{"compound": "quartz (SiO2)", "space_group": "No. 154", "system": "(C_O–Cu_i) defect complex, net spin moment: 1 μB for charge 0, 0 μB for charge -1, metastable defect configuration for charge -1", "method": "r²SCAN", "remark": "such values missed their lab check", "relaxation energy (charge 0, from the geometry of charge -1) [eV]": 1.02, "Huang Rhys factor (charge 0, from the geometry of charge -1)": 22, "effective phonon energy (charge 0, along the 0/-1 configuration coordinate) [meV]": 35, "relaxation energy (charge -1, from the geometry of charge 0) [eV]": 0.98, "Huang Rhys factor (charge -1, from the geometry of charge 0)": 21, "effective phonon energy (charge -1, along the 0/-1 configuration coordinate) [meV]": 34}
{"compound": "monoclinic Ga2O3", "system": "(Sn_Ga–V_O) defect complex, mean bond lengths 1.84 Å to the 4 O neighbours of the Ga site and 1.91 Å to the 3 Ga neighbours of the O site, net magnetization 1 μB at charge +2 and 0 μB at charge +1, metastable configuration of charge +2", "method": "DD-r2SCAN", "remark": "one charge is never the lowest (negative U); the pair isn't bound at some charges; such values missed their lab check", "relaxation energy (charge +2, from the geometry of charge +1) [eV]": 1.03, "Huang Rhys factor (charge +2, from the geometry of charge +1)": 35, "effective phonon energy (charge +2, along the +2/+1 configuration coordinate) [meV]": 23, "relaxation energy (charge +1, from the geometry of charge +2) [eV]": 1.12, "Huang Rhys factor (charge +1, from the geometry of charge +2)": 36, "effective phonon energy (charge +1, along the +2/+1 configuration coordinate) [meV]": 25}
{"compound": "4H-SiC", "space_group": "No. 186", "system": "(Sc_Si–H_i) defect complex, Si site with quasi-cubic stacking, spin magnetic moments of 1 μB in the -1 charge state and 0 μB in the -2 charge state, with the -1 state in a metastable atomic configuration", "method": "DD-r2SCAN", "remark": "one charge is never the lowest (negative U); such values missed their lab check", "relaxation energy (charge -1, from the geometry of charge -2) [eV]": 0.44, "Huang Rhys factor (charge -1, from the geometry of charge -2)": 8.8, "effective phonon energy (charge -1, along the -1/-2 configuration coordinate) [meV]": 44, "relaxation energy (charge -2, from the geometry of charge -1) [eV]": 0.72, "Huang Rhys factor (charge -2, from the geometry of charge -1)": 12, "effective phonon energy (charge -2, along the -1/-2 configuration coordinate) [meV]": 58}